OH-terminated α-cristobalite SiO2(101), 4.9 single SiOH/nm², reaction O-Ni(iPr-amd)* + H2O + H2O → O-Ni(OH)* + HiPr-amd + H2O (co-reactant's ligand exchange; following O-H* + Ni(iPr-amd)2 → O-Ni(iPr-amd)* + HiPr-amd; the grafted Ni is bonded to one O and one OH of the surface; iPr-amd = N,N'-diisopropylacetamidinato), 1.63 nm² supercell | rev-vdW-DF2//r2SCAN+rVV10 (remark: not checked against measurements; the reference surface isn't in its lowest form; the reference surface relaxed to a lower form) | co-adsorption energy of both molecules before reaction, negative if bound -1.64 eV | reaction energy from separated reactants to separated products 1.00 eV | energy of reaction from isolated reactants to adsorbed products, before any product desorbs -0.73 eV | E(both gaseous products desorbed) − E(both adsorbed) 1.74 eV
β-Si3N4(0001) with a mixed termination of 6.0 NH2 nm⁻² and 6.0 NH nm⁻², etch step (*N)2(*NH)Si(OH) + H2O(g) + H2O(g) → (*N)(*NH)Si(OH)2 + *NH + H2O(g) (H2O breaking the Si-N back bond (to *N), with a second H2O as the proton's relay), cell area 1.50 nm² | HSE06-D3(BJ)//r2SCAN+rVV10 (remark: not checked against measurements) | co-adsorption energy of the two reactant molecules (negative if bound) -1.02 eV | reaction energy from separated reactants to separated products 1.00 eV | energy of reaction for the most favourable site examined, with reactants and products at infinite separation 0.20 eV | ΔE_rxn from isolated reactants to adsorbed products (before desorption) 0.69 eV